DFT results

amorphous oxide with a metal composition of In:Ga:Zn = 2:1:3, Zn atom (bonded to 5 O; to 4 O without the defect; 2.84 Å from the defect) at interstitial H (charge -1; as a hydroxyl; nearest metals Zn at 2.3 Å, Zn at 2.3 Å, Zn at 2.5 Å, Zn at 2.6 Å and Zn at 2.8 Å); r2SCAN meta-GGA (remark: not checked against measurements; a learned potential made the glass; metals trap two of the electrons, and in HSE06 such forms are almost never as stable as charge +1; includes a lasting rearrangement of the glass; without the cell's charged background, about 0.2 eV higher per unit of positive charge; with the core hole its sign may differ); initial-state contribution to the Zn 1s binding energy shift from the average over Zn atoms in the defect-free film: 0.01 eV; initial-state ΔBE(Zn 1s) vs. the same atom without the defect: -0.26 eV
the reaction HI* + O* → OH* + I* on Al/Cu-terminated η2-CuAl(001) (axes b < c < a); optB88-vdW//rev-vdW-DF2 (remark: the same calculation in rev-vdW-DF2 missed its lab check); activation energy E_a (reference: reactants adsorbed separately): 0.36 eV
CH3NCH2* → CH3NCH* + H* on the Al-terminated D0₂₃ ZrAl3(110) surface; optB88-vdW//rev-vdW-DF2 (remark: the same calculation in rev-vdW-DF2 missed its lab check); activation energy (E_a) relative to the adsorbed reactant state: 0.74 eV; E_a,app (from the gas-phase reactant): -0.90 eV
WOCl4* → WOCl3* + Cl* on the Si-terminated tetragonal WSi2(112) surface with 4.8 CH3/nm² preadsorbed, periodic surface cell of 1.24 square nanometres; harmonic transition-state theory on rev-vdW-DF2 (remark: this method missed its lab check on clean surfaces' barriers; the surface itself rearranges; the layer rearranges into a higher form than its reference, and a lower one may exist; DFT didn't follow the whole path; may be too fast, as any rise to the separated fragments isn't counted); decadic logarithm of the reactive sticking coefficient at 300 °C in the absence of blocking by the layer: -11.7
the reaction MoH2Cp2* + O* → MoH2(Cp)* + cyclo[CH(O)CHCHCHCH]* on Mo(110); harmonic transition-state theory on optB88-vdW//rev-vdW-DF2 (remark: the same calculation in rev-vdW-DF2 missed its lab check on barriers; an adsorbate's ring lies on the surface, and has nearly left its metal); log10 of the forward rate coefficient in s⁻¹ per surface site at 200 °C, for unit coverages of the reactants: -14.1; log10 of the forward rate coefficient in s⁻¹ per surface site at 300 °C, for unit coverages of the reactants: -9.3; log10 of the forward rate coefficient in s⁻¹ per surface site at 400 °C, for unit coverages of the reactants: -6.0
wurtzite ZnO (space group P63mc), Ce on Zn's site, charge +2, no free-carrier scattering, averaged over directions; HSE06 (partly with r²SCAN force constants) + T-matrix and Boltzmann transport (remark: the same calculation in r2SCAN missed its lab check on dopants that give free carriers; the defect's scattering is probably a little low); lattice thermal conductivity at 300 K for a defect concentration of 1 × 10¹⁷ cm⁻³: 54.0 W m-1 K-1; κ_ph (T = 300 K, n_def = 1 × 10¹⁸ cm⁻³): 52.4 W m-1 K-1; κ_L at 300 K with 1 × 10¹⁹ defects/cm³: 44.0 W m-1 K-1; phonon thermal conductivity at 300 K and a defect density of 1 × 10²⁰ cm⁻³: 24.4 W m-1 K-1; k_L (300 K, defect conc. 1e21 cm⁻³): 8.34 W m-1 K-1
CH3C(CH)OH_ads → CH3C(CH)O_ads + H_ads on aluminum-terminated NiAl(100); rev-vdW-DF2; stretched O-H bond length in the TS geometry (bond breaking): 1.23 Å; imaginary frequency of the transition state (magnitude, rigid slab): 1280 cm⁻¹; net adsorbate charge at the transition state from Bader analysis: -1.41 e; ZPE difference between transition state and initial state: -0.17 eV
OH-terminated amorphous InGaZnO4 (6.9 OH nm⁻²), surface O atom (bonded to H and In; accepting an H bond from F; 0.2 Å above the adsorbate-free surface's top heavy atom) beside intact adsorbed HF, at a coverage of 0.86/nm²; r²SCAN on r²SCAN+rVV10 geometries (remark: one small patch, and a learned potential made the glass; the surface is metastable, as it has a lower form; at best metastable, as a reacted form is lower; a bond of the surface opens); ground-state Bader charge of O: -1.30 e; final-state partial charge on O from Bader analysis, including the charge of the core hole: -0.79 e
sphalerite (ZnS), diffusion of the Ti_Zn-V_Zn complex, path: the lowest for long-range travel, charge 0; r2SCAN meta-GGA (remark: a rival form or path lies close; not checked against measurements); activation volume for migration (positive when the barrier increases with pressure): 4.3 Å³; minimum ∂E_m/∂ε_biax over orientations, (001) plane, tensile strain positive: -43 meV/%; strain derivative of the migration barrier for biaxial strain in the (001) plane (tensile positive), maximum over orientations: 36 meV/%; minimum strain derivative of the migration barrier over orientations, uniaxial stress along [110] (tensile strain positive): -23 meV/%; highest change in migration barrier per unit tensile strain over all orientations, uniaxial stress along [110]: 43 meV/%
bare (100) face of TiN, surface Ti atom (bonded to 5 N, and to Cl of the adsorbate; level with the adsorbate-free surface's top heavy atom; one of 2 alike) beside the adsorbed product of the step TiCl4 → TiCl3* + Cl*, at a coverage of 0.86/nm²; r²SCAN ΔSCF on r²SCAN+rVV10 geometries (remark: its lab check passed, but had no case like this; not fully relaxed in its magnetic state; the product may have lower forms); ΔBE(Ti 2p3/2) vs. the substrate peak: 0.05 eV; Ti 2p3/2 CLS in the initial-state approximation, relative to the substrate peak: 0.21 eV; final-state term of ΔE_B(Ti 2p3/2) relative to the substrate peak: -0.16 eV
single Sb adatom at a close-packed step on vicinal Ta(110); transition-state theory on r²SCAN+rVV10 with PBEsol's prefactor (remark: this method missed its lab check on barriers; the program warned about an electronic state; the slab's magnetism may be an artefact; the prefactor is assumed, and may be tenfold off); per-path rate constant for interlayer exchange down the step at 25 °C: 0.0064 s⁻¹; per-path rate constant for interlayer exchange down the step at 100 °C: 5.1 s⁻¹; per-path rate constant for interlayer exchange down the step at 250 °C: 10000 s⁻¹; per-path rate constant for interlayer exchange down the step at 400 °C: 700000 s⁻¹
amorphous oxide with a metal composition of In:Ga:Zn = 1:1:4, O atom (neighbours Ga at 1.87 Å (which has 5 O), Zn at 2.02 Å (4 O), Ga at 2.10 Å (5 O), In at 2.25 Å (5 O)), pristine, quenched model 6, 1 eV broadening, energies calibrated against the measured ZnO peak; r²SCAN with a full core hole (remark: not checked against measurements; a learned potential made the glass); maximum cross-section σ_max of the 1st of 2 O K-edge absorption peaks: 0.86 Mb; σ_peak (O K-edge, 2nd of 2 peaks): 0.96 Mb
•Si(Si)_3 with added NH2 near the interface between HfO2 and Si(001), at a depth of 0.7 Å in Si, measured from interface 2 between its lower (001) face and HfO2; HISS (remark: one site in one model; the site was built around H, so may be tight; a lower structure may be missing; the passivant also bonds to other atoms; its depth differs with its charge; not checked against measurements); passivation reaction energy (negative = exothermic) with N2 and H2 molecules as reservoirs, E_F at mid-gap of Si: -3.17 eV; ΔE_rxn for passivation (NH3 in, 1/2 H2 out, E_F at Si midgap, neg. = exothermic): -1.95 eV
bare (10-10) face of GaN, N atom (bonded to 2 C and Ti, and to Ga of the surface; one of 2 alike) of intact adsorbed Ti(NMe2)4, at a coverage of 1.01/nm²; PBEsol ΔSCF on r²SCAN+rVV10 geometries (remark: its lab check passed, but had no case like this; partly dissociated, with a bond stretched by over 18%); N 1s binding energy (referenced to the vacuum level of the adsorbate-free surface, calibrated to one measured line): 403.69 eV; ΔBE(N 1s) vs. the substrate peak: 1.61 eV
GaAs, point defect As_i, N↑ − N↓ equivalent to 0 μB at q = +1 and 1 μB at q = 0, higher-lying local minimum at q = +1; HISS + one-dimensional multiphonon theory with HSE06 coupling (remark: such values missed their lab check badly, and real capture can be far faster); hole capture cross section by direct multiphonon emission at 300 K for the defect in charge state 0: 1.4e-17 cm²
wurtzite AlN (space group P63mc), Be on Al's site next to Zn on Al's site, in its lowest form at each charge; DD-r²SCAN (remark: the pair may not be bound; not checked against measurements); P_min (q = -2, E_F at VBM), lowest principal value of the elastic dipole tensor P_ij (P > 0 for expansion): -10.6 eV; middle principal elastic dipole moment at charge -2, Fermi level at VBM (sign convention: positive expands the crystal): 8.1 eV; largest principal value of the elastic dipole tensor in charge state -2 with the Fermi level at the VBM (positive for lattice expansion): 8.4 eV
cubic La2O3, point defect Pd_La, 8a site, CN = 6 (O), d_avg = 2.45 Å; DD-RSH-CAM (remark: the carriers may be the host's own; a charge may not be stable; a further charge may be stable); maximum stable charge state, q_max: 3 e
H3PO4-assisted hydrolysis of the Si–N bond of SiF2-NH in the SiF2NH(SiH2NH) ring (a silicon nitride cluster model) in aqueous solution, microsolvated by 3 extra waters, 1 mol/L etchant, associative route; ωB97M-V/SMD//B3LYP-D4 (remark: this method missed its lab check); electronic energy of the adduct (third intermediate) referenced to the infinitely separated reactants: -113.9 kJ mol⁻¹; electronic energy of TS4 (H transfer) relative to the separated reactants: -97.1 kJ mol⁻¹; relative electronic energy of intermediate 4 (adduct, separated reactants = 0): -98.6 kJ mol⁻¹; electronic energy change from the separated reactants to the fifth intermediate (an adduct): -97.5 kJ mol⁻¹; ΔE_elec of TS5 (Si-O bond rupture) relative to infinitely separated reactants: -91.8 kJ mol⁻¹; electronic energy of the sixth intermediate relative to the separated reactants (adduct): -130.6 kJ/mol
OOH adsorbate on Ru(0001) with a preadsorbed Me-amd density of 3.1 nm⁻², 1.59 nm² cell, Me-amd: N,N'-dimethylacetamidinate; rev-vdW-DF2 (remark: an adsorbed state may be short-lived); nearest surface Ru distance from adsorbate O: 1.94 Å; internal O-O bond length of the adsorbate: 1.53 Å; r(O–H) within the adsorbate: 1.00 Å
InP, point defect Sb_In, total magnetic moment 1 μB for q = +1 and 0 μB for q = 0; HSE06 hybrid DFT; E(1+/0) - E_VBM: 1.16 eV; E_CBM - E(1+/0): 0.19 eV
bare W(110) slab, Cl atom (bonded to Si, and to W of the surface; one of 3 alike) of intact adsorbed SiCl4, at a coverage of 0.88/nm²; r²SCAN+rVV10 (remark: at best metastable, as a reacted form is lower); r(Cl-Si): 2.05 Å; adsorbate–surface Cl–W bond length: 2.78 Å; height relative to the topmost heavy atom of the surface before adsorption: 2.8 Å
chlorinated α-Al2O3(0001), with 5.1 terminal Cl and 5.1 bridging OH per nm², surface Cl atom (bonded to Al, and to Hf of the adsorbate; accepting an H bond from O; 0.2 Å below the adsorbate-free surface's top heavy atom) beside the adsorbed product of the step O-H* + Hf(NEtMe)4 → O-Hf(NEtMe)3* + HNEtMe, at a coverage of 0.73/nm²; r²SCAN on r²SCAN+rVV10 geometries (remark: the product may have lower forms); ground-state Bader charge of Cl: -0.71 e; final-state partial charge on Cl from Bader analysis, including the charge of the core hole: -0.02 e
surface reaction MoCl4* + SiH3* → MoCl3* + SiH3Cl* on an Mo/Si-terminated (110) slab of tetragonal MoSi2; harmonic transition-state theory on rev-vdW-DF2 (remark: this method missed its lab check on barriers); log10 of the forward rate coefficient in s⁻¹ per surface site at 200 °C, for unit coverages of the reactants: 4.7; log10 of the forward rate coefficient in s⁻¹ per surface site at 300 °C, for unit coverages of the reactants: 6.2; log10 of the forward rate coefficient in s⁻¹ per surface site at 400 °C, for unit coverages of the reactants: 7.3; log10 of the site-normalized backward rate constant in s⁻¹ at unit coverages, 300 °C: 9.9
Pt2Si (space group I4/mmm), freestanding (001) thin film (t = 1.89 nm), 13 atomic layers, Si-terminated on both sides, T = 300 K, transport along [110]; PBEsol + non-self-consistent spin-orbit coupling on rescaled r²SCAN geometries (remark: not checked against measurements); width-normalized ballistic conductance at ΔE_F = -0.2 eV: 9.83 G₀/nm; width-normalized ballistic conductance at ΔE_F = -0.1 eV: 9.95 G₀/nm; width-normalized ballistic conductance at ΔE_F = +0.1 eV: 9.44 G₀/nm; width-normalized ballistic conductance at ΔE_F = +0.2 eV: 8.86 G₀/nm